Simulation summary

compound, space group, functional, volume [Å³ per atom]
Li2TaN2, P-3m1, r²SCAN+rVV10, 9.2